First-principles data

At the rev-vdW-DF2 level, C at a subsurface interstitial site of the Al/Rh-terminated RhAl(110) surface (1.3 C atoms/nm², lowest-energy site 2.15–4.3 Å below the surface) shows a height of C above the clean surface's top atoms of -3.18 Å, a distance from C to the nearest Al of 1.89 Å, a distance from C to the nearest Rh of 2.09 Å and a Bader charge of C of -1.53 e. According to rev-vdW-DF2, C at a subsurface interstitial site of W(110) (most stable subsurface site within 2.15 Å of the surface, 1.8 C per nm²) has a height of C above the clean surface's top atoms of -0.83 Å, a distance from C to the nearest W of 1.95 Å and a Bader charge of C of -1.49 e. According to rev-vdW-DF2, C at a subsurface interstitial site of Pd(111) (most stable subsurface site within 2.15 Å of the surface, 1.7 C per nm²) has a height of C above the clean surface's top atoms of -0.96 Å, a distance from C to the nearest Pd of 2.00 Å and a Bader charge of C of -0.27 e. According to rev-vdW-DF2, atomic C on the Si-terminated tetragonal WSi2(112) surface (1.2 carbon atoms per square nanometre, energetically most favourable site) has a height of C above the clean surface's top atoms of 0.44 Å, a distance from C to the nearest Si of 1.79 Å, a distance from C to the nearest W of 2.12 Å and a Bader charge of C of -1.90 e. At the rev-vdW-DF2 level, the transition state for diffusion of C into the Nb(110) surface (1.6 C atoms/nm², between its most stable site on the surface and that up to 2.15 Å deep) shows a height of C above the clean surface's top atoms of -0.32 Å, a distance from C to the nearest Nb of 2.04 Å and a Bader charge of C of -1.50 e. According to rev-vdW-DF2, C* on Al/Co-terminated CoAl(110) (1.5 carbon atoms per square nanometre, energetically most favourable site) has a height of C above the clean surface's top atoms of 0.30 Å, a distance from C to the nearest Co of 1.74 Å, a distance from C to the nearest Al of 2.08 Å and a Bader charge of C of -1.56 e. According to rev-vdW-DF2, one carbon atom incorporated on the silicon sublattice of TiSi at 0.7 Å below the Si/Ti-terminated (210) face (axes b < c < a) has a height of C above the clean surface's top atoms of -1.19 Å, a displacement of C from the lattice site of 0.57 Å, a distance from C to the nearest Si of 2.06 Å, a distance from C to the nearest Ti of 2.21 Å, a Bader charge of C of -1.77 e and a largest displacement of a host atom of 0.28 Å. At the rev-vdW-DF2 level, subsurface interstitial C under the Rh(100) surface (1.7 C atoms/nm², most stable site 2.15 to 4.3 Å deep) shows a height of C above the clean surface's top atoms of -3.68 Å, a distance from C to the nearest Rh of 2.00 Å and a Bader charge of C of -0.52 e. According to rev-vdW-DF2, C_Ti defect at a depth of 1.0 Å in Si-terminated C49-TiSi2(021) (axes a < c < b, C relaxes off the site) (remark: the real surface would probably be partly covered by its own adatoms; metastable, as a structure with a displaced host atom lies lower) has a height of C above the clean surface's top atoms of 0.31 Å, a displacement of C from the lattice site of 2.21 Å, a distance from C to the nearest Si of 1.78 Å, a distance from C to the nearest Ti of 2.05 Å, a Bader charge of C of -2.06 e and a largest displacement of a host atom of 0.66 Å. According to rev-vdW-DF2, C in place of one Si atom 1.6 Å below the Ni/Si-terminated NiSi(010) surface (axes b < a < c) (remark: metastable, as a structure with a displaced host atom lies lower) has a height of C above the clean surface's top atoms of -1.74 Å, a displacement of C from the lattice site of 0.29 Å, a distance from C to the nearest Ni of 1.86 Å, a Bader charge of C of -0.71 e and a largest displacement of a host atom of 0.68 Å. According to rev-vdW-DF2, the transition state for diffusion of C into the Ru/Si-terminated CsCl-type RuSi(110) surface (1.4 C atoms/nm², between its most stable site up to 2.15 Å deep and that 2.15 to 4.3 Å deep) has a height of C above the clean surface's top atoms of -2.76 Å, a distance from C to the nearest Si of 1.80 Å, a distance from C to the nearest Ru of 1.91 Å and a Bader charge of C of -1.37 e. According to rev-vdW-DF2, the transition state of carbon in-diffusion at the aluminum-terminated RuAl(100) surface (θ_C = 1.4 atoms/nm², between the lowest surface minimum and the lowest subsurface minimum at depth ≤ 2.15 Å) has a height of C above the clean surface's top atoms of -0.02 Å, a distance from C to the nearest Ru of 1.91 Å, a distance from C to the nearest Al of 1.93 Å and a Bader charge of C of -1.30 e. According to rev-vdW-DF2, C in place of one Si atom 4.4 Å below the Co/Si-terminated CoSi(100) surface has a height of C above the clean surface's top atoms of -4.49 Å, a displacement of C from the lattice site of 0.25 Å, a distance from C to the nearest Co of 2.00 Å, a Bader charge of C of -0.67 e and a largest displacement of a host atom of 0.51 Å. At the rev-vdW-DF2 level, Si-terminated NbSi2(10-12) with one Nb atom 1.2 Å below the surface replaced by C (C shifts off the site during geometry optimization) (remark: metastable, as the impurity lies over 1 eV lower away from the site) shows a height of C above the clean surface's top atoms of -1.12 Å, a displacement of C from the lattice site of 1.50 Å, a distance from C to the nearest Si of 1.96 Å, a distance from C to the nearest Nb of 2.06 Å, a Bader charge of C of -1.89 e and a largest displacement of a host atom of 0.85 Å. According to rev-vdW-DF2, substitutional C on one Al site 5.3 Å below the Al-terminated Al3Ta(110) surface (C shifts off the site during geometry optimization) has a height of C above the clean surface's top atoms of -5.30 Å, a displacement of C from the lattice site of 2.21 Å, a distance from C to the nearest Al of 1.96 Å, a distance from C to the nearest Ta of 2.05 Å, a Bader charge of C of -2.46 e and a largest displacement of a host atom of 0.20 Å. At the rev-vdW-DF2 level, Co/Si-terminated CoSi2(110) with one Si atom 3.8 Å below the surface replaced by C shows a height of C above the clean surface's top atoms of -4.25 Å, a displacement of C from the lattice site of 0.55 Å, a distance from C to the nearest Co of 1.87 Å, a Bader charge of C of -0.78 e and a largest displacement of a host atom of 0.99 Å.